Crystal  Symmetry  System  Method  Remark  Result
clean Cu(111)  -  reaction MoO2Br2 → MoO2Br* + Br*, slab cell with a surface area of 0.88 nm²  r²SCAN+rVV10  this method missed its lab check on barriers; a structure isn't fully relaxed; an unconfirmed saddle  transition-state energy relative to the separated reactants -1.74 eV
wurtzite CoO(0001) with 5.7 bridging OH per nm² (a model of native cobalt oxide)  -  reaction Ru(EtCp)2 → C14H17Ru* + H* (by C-H scission, and then H2O leaves to the gas; Ru(EtCp)2 = bis(ethylcyclopentadienyl)ruthenium) at a full inhibitor layer of acetylacetone (enol) (bound by Hacac + OH* → C5H7O2* + H2O; 2.8 per nm²), supercell area 1.40 nm², p_gas = 10 Pa  transition-state theory on optB88-vdW//r²SCAN+rVV10  not checked against measurements; from a constrained structure, not a true saddle; other bonds change too; the highest top is that of the by-product's leaving; the true top may be higher; this method nearly closes the oxide's gap; with estimated vibrations  kB T² d ln k/dT for the reaction from the adsorbed state at 250 °C 3.00 eV; log k (base 10, k in s⁻¹) for the surface reaction from the adsorbed state at 250 °C -15.7; log10 γ (γ = reaction probability per collision) at 250 °C -25.3
aqueous Si–O scission in a SiF3-OSiH3 cluster used to model SiO2 (H2O as the attacking species, ethylenediamine as the promoter)  -  extra explicit waters: 3, etchant: 1 M, mechanism: associative, path: alternative to the lowest found  r²SCAN-D4/SMD//B3LYP-D4  this method missed its lab check; rough, as a constrained structure stands in for a saddle  Gibbs free energy barrier at 25 °C (largest rise from the reactants or any preceding minimum) 43.6 kJ mol⁻¹
GeH4 adsorbed on bare W(110)  -  coverage 0.88 per nm², reacted: split into GeH (on W) and 3 × H (on W), 3 Ge-H bonds opened  rev-vdW-DF2  the same calculation in r2SCAN+rVV10 missed its lab check  reactive chemisorption energy, gas-phase reference (negative = exothermic) -4.29 eV
clean Al(111)  -  surface Al atom (bonded to 6 Al, and to Cl of the adsorbate; 0.4 Å above the adsorbate-free surface's top heavy atom) beside reacted SiH2Cl2 (split into ClH2Si (on Al) and Cl (on Al)), adsorption density 0.91 nm⁻²  RPBE ΔSCF on r²SCAN+rVV10 geometries  its lab check passed, but had no case like this; other products may be lower  Fermi-referenced Al 2p3/2 XPS binding energy calibrated to a single measured peak 73.06 eV; aluminum 2p3/2 core-electron binding energy shift (ΔCEBE) from the same level in the substrate 0.42 eV
tellurium–tungsten neutral-atom pair in isolation  -  lowest-energy electronic solution found, classical scattering integral over the repulsive part of the pair potential, energy as ECM  scalar-relativistic CCSD(T)  not checked against measurements; less sure, as one determinant describes the pair poorly  transport cross section at 100 eV 5.76 Å²
β-Si3N4(0001) with 6.0 NH2 and 6.0 NH per nm²  -  N atom (in C4H14N3Ti; bonded to 2 H and Ti; donating an H bond to N) of the adsorbed product of the step N-Ti(NMe2)3* + NH3 → N-Ti(NH2)(NMe2)2* + HNMe2 (earlier: Ti(NMe2)4 binds at N-H and loses NMe2 as HNMe2), coverage 0.67 per nm²  HSE06 ΔSCF on r²SCAN+rVV10 geometries  its lab check passed, but had no case like this; the product may have lower forms  EB(N 1s) (adsorbate-free surface E_vac = 0, calibrated to one experimental line) 401.65 eV; nitrogen 1s core-electron binding energy shift (ΔCEBE) from the same level in the substrate 1.21 eV
hydroxylated (001) face of monoclinic-phase HfO2 bearing 7.6 bridging OH groups per square nanometer  -  Cl atom (in Cl4Ta; bonded to Ta, and to Hf of the surface) of the adsorbed product of the step O-H* + TaCl5 → O-TaCl4* + HCl, adsorption density 0.95 nm⁻²  r²SCAN+rVV10  the product may have lower forms  Cl-Ta bond distance 2.47 Å; adsorbate–surface Cl–Hf bond length 2.73 Å; z − z(top heavy atom of the adsorbate-free surface) 1.2 Å
three-step thermal Mo ALD on Mo(110) (molybdocene dihydride, then CH3CH2I, then H2)  -  doses: 10 Pa for 2 s then 100 Pa for 10 s then 100 Pa for 10 s, with 5 s purges  a mean-field microkinetic model on optB88-vdW//rev-vdW-DF2 (worse than guessing on published processes)  this model missed its lab check; the model has no sink for the precursor's carbon, so any that stays limits growth; no growth of Mo, with solid MoC favoured; that may be false, as this functional puts deposition too far uphill  net Mo growth per cycle at 200 °C 0.00 atoms/nm²
tantalum metal (Ta)  Im-3m  step running along the [1-11] direction on the (110) facet, unreconstructed, monatomic step, from vicinal (5 4 -1), terrace width 12.1 Å  r²SCAN+rVV10 on rescaled PBEsol geometries  run without spin, though a magnetic state lies lower; such dipoles came out smaller than the few measured ones  step-edge dipole p_step per unit cell along the step (positive if the work function drops) 0.407 D
gas-phase ion-pair formation e⁻ + Zr(iPr)(OMe)3 → Zr(iPr)(OMe)2⁺ (rearranged) + OCH3⁻ + e⁻  -  -  B2GP-PLYP-D3(BJ)//ωB97X-D3(BJ)  not checked against measurements  thermochemical threshold Eth(0 K) 9.04 eV
wurtzite ZnO doped with La (4.17% of cation sites), charge-compensated by cation vacancies (2.08% of cation sites)  -  zero pressure, one Zn45La2O48 SQS, single-domain state  DFT (r2SCAN)  the same calculation in r2SCAN+rVV10 missed its lab check  piezoelectric modulus d33 13.2 pm/V; piezoelectric modulus d31 -6.0 pm/V; piezoelectric modulus d15 -12.0 pm/V; effective d33,f of a film clamped by its substrate, along c 7.25 pm/V
bare RuAl(110)  -  Si atom (in C2H7NSi; bonded to H and N, and to 2 Ru and Al of the surface) of reacted SiH3(NMe2) (split into C2H7NSi (on Al and Ru) and 2 × H (on Ru)), coverage 1.00 per nm²  PBEsol ΔSCF on r²SCAN+rVV10 geometries  its lab check passed, but had no case like this; other products may be lower  Fermi-referenced Si 2p3/2 XPS binding energy calibrated to a single measured peak 99.37 eV
bcc Nb Σ5 (310)[001] symmetrical tilt grain boundary with Co impurity  -  replacing niobium 2.7 Å from the grain-boundary plane, one solute atom for every 0.86 nm²  DFT (r2SCAN)  this method missed its lab check; the two sides sheared, so it depends on the coverage  solute binding energy relative to a substitutional site in bulk Nb, negative if bound 0.07 eV
Br2 + InCl2(PH2)(H2O) reaction yielding PH2Br + InBrCl2(H2O) in water  -  un-ionized molecules at 1 M in pure water, without explicit solvation  PBE0-D3(BJ)/SMD//B3LYP-D4  checked against only a few measurements  reaction free energy at 25 °C -172.2 kJ mol⁻¹
the aqueous cleavage of the Si-Si bond of Si(SiH3)F2-SiH3 (a cluster model of silicon) by water (helped by ethylenediamine)  -  3 further explicit waters, etchant at 1 mol/L, associative path  r²SCAN-D4/SMD//B3LYP-D4  this method missed its lab check  Gibbs free energy barrier at 25 °C (largest rise from the reactants or any preceding minimum) 35.4 kJ mol⁻¹; decadic logarithm of the Eyring–Polanyi rate per bond in s⁻¹ at 25 °C with etchant at 1 mol dm⁻³ 6.6
perovskite (SrTiO3)_4 containing 3 substitutional Ba at Sr positions  -  lowest arrangement found, (001) film at +2% biaxial strain, space group Pmm2  r²SCAN+rVV10  not checked against measurements; for one orientation of the dopants  O weight at the valence band maximum (VBM) 0.99; fractional contribution of titanium to the conduction band edge 0.91; fractional contribution of oxygen to the conduction band edge 0.07
a-InGaZnO4 (cooling rate 270 K/ps)  -  O atom (neighbours Ga at 1.78 Å (which has 3 O), Ga at 1.90 Å (4 O), In at 2.26 Å (5 O); 2.83 Å from the defect) at an O vacancy (charge +2; the missing O was bonded to 1 In, 1 Ga and 2 Zn; nearest metals In at 2.2 Å, Ga at 2.4 Å, Zn at 2.4 Å, Zn at 2.5 Å and In at 3.6 Å)  r²SCAN ΔSCF  not checked against measurements; a learned potential made the glass; without the cell's charged background, about 0.2 eV higher per unit of positive charge  O 1s XPS binding energy shift vs. the mean over O atoms in the defect-free film 1.27 eV
SiHF* -> SiF* + H* on RhSi(011) with the MnP structure, Si-terminated, in the b < a < c setting  -  -  harmonic transition-state theory on RPBE//rev-vdW-DF2  -  base-10 logarithm of the forward reaction rate constant in s⁻¹ at 200 °C 9.4; base-10 logarithm of the forward reaction rate constant in s⁻¹ at 300 °C 10.0; base-10 logarithm of the forward reaction rate constant in s⁻¹ at 400 °C 10.3; log10 of the reverse rate constant in s⁻¹ at 300 °C, per site at unit coverages 9.0
reaction CoCp(CO)2* → Co(cyclo[CCHCHCHCH])(CO)2* + H* on Si-terminated CoSi2(111) precovered with 16.1 Si per nm²  -  lateral cell area: 1.49 nm²  rev-vdW-DF2  this method missed its lab check on clean surfaces' barriers; the barrier may be too high, as the path starts above the reactants' lowest state; the barrier may be too low, as DFT didn't follow the whole path; it binds differently on the clean surface  transition-state energy relative to that on the clean surface, both referenced to the gas phase 0.58 eV
the Ru vacancy on hcp Ru(11-20)  -  in a larger cell of 160 sites, ideal cut  DFT-PBEsol  not checked against measurements; uses lower magnetic states in which it wasn't relaxed; this ideal face wouldn't be stable in equilibrium  formation energy with respect to the bulk 0.30 eV
BF3 over Ir(111) partly covered by a (2×2) O adlayer of one-quarter monolayer in fcc threefold hollows  -  not dissociated, surface concentration 0.98E14 cm-2  vdW-DF2  not checked against measurements; a bond of the surface opens  adsorption energy, defined as E(adsorbate/surface) − E(surface) − E(free adsorbate) 0.00 eV
dissociative electron capture by ZnH(CF3) in the gas phase giving ZnH + CF3⁻  -  -  ωB97M-V//ωB97X-D3(BJ)  not checked against measurements  thermochemical threshold Eth(0 K) 1.38 eV
polar orthorhombic (Pca21) ZrO2 with Te on 6.25% of the cation sites  -  stress-free, one quasi-random Zr30Te2O64 cell, uniform polarization reversal through the tetragonal structure  DFT-PBEsol  not checked against measurements  barrier height for polarization switching 54.3 meV per formula unit; energy of the switched state referenced to the as-built state, dopants staying on the same sites 2.3 meV per formula unit; ferroelectric polarization Ps along c, half of the total reversal 2P_s 50.5 μC/cm²